According to r2SCAN meta-GGA, gamma-SnCu3 has a root-mean-square Fermi velocity of 12.71 10⁵ m/s, a plasma frequency along a of 7.90 eV, a plasma frequency along b of 7.90 eV and a plasma frequency along c of 7.90 eV.
At the r2SCAN meta-GGA level, GaY (space group Cmcm) shows a root-mean-square Fermi velocity of 4.29 10⁵ m/s, a plasma frequency along a of 3.21 eV, a plasma frequency along b of 2.63 eV and a plasma frequency along c of 3.82 eV.
According to r2SCAN meta-GGA, Cu3Se2S2 (space group I213) has a root-mean-square Fermi velocity of 1.48 10⁵ m/s, a plasma frequency along a of 1.31 eV, a plasma frequency along b of 1.31 eV and a plasma frequency along c of 1.31 eV.
At the r2SCAN meta-GGA level, ZnCd3Au4 (space group P-3m1) shows a root-mean-square Fermi velocity of 10.98 10⁵ m/s, a plasma frequency along a of 7.61 eV, a plasma frequency along b of 7.61 eV and a plasma frequency along c of 6.20 eV.
At the r2SCAN meta-GGA level, ZrRu2 (space group P63/mmc) shows a root-mean-square Fermi velocity of 2.37 10⁵ m/s, a plasma frequency along a of 2.61 eV, a plasma frequency along b of 2.61 eV and a plasma frequency along c of 3.38 eV.
At the r2SCAN meta-GGA level, Cu4HgSn (space group F-43m) shows a root-mean-square Fermi velocity of 9.67 10⁵ m/s, a plasma frequency along a of 6.47 eV, a plasma frequency along b of 6.47 eV and a plasma frequency along c of 6.47 eV.
According to r2SCAN meta-GGA, Bi3S4 (space group R-3m) has a root-mean-square Fermi velocity of 5.34 10⁵ m/s, a plasma frequency along a of 3.47 eV, a plasma frequency along b of 3.47 eV and a plasma frequency along c of 0.69 eV.
According to r2SCAN meta-GGA, Ta4GeSi7 (space group P6222) has a root-mean-square Fermi velocity of 4.14 10⁵ m/s, a plasma frequency along a of 2.95 eV, a plasma frequency along b of 2.95 eV and a plasma frequency along c of 3.44 eV.